{"compound": "monoclinic As2Se3", "space_group": "P21/c", "system": "Si on Se's site, on the 4e site with 2 As neighbours at a mean 2.43 Å, with the pure elements as reservoirs", "method": "rev-vdW-DF2 with HSE06 band edges", "remark": "not checked against measurements", "E_form (EF at midgap) [eV]": 1.76, "q minimizing the formation energy E_f(q) at EF = Eg/2 above the VBM [e]": 0.00}
{"compound": "C", "space_group": "Fd-3m", "system": "B on C's site, with the pure elements as reservoirs", "method": "r2SCAN with HSE06 band edges", "remark": "not checked against measurements", "E_form (EF at midgap) [eV]": -0.65, "q minimizing the formation energy E_f(q) at EF = Eg/2 above the VBM [e]": -1}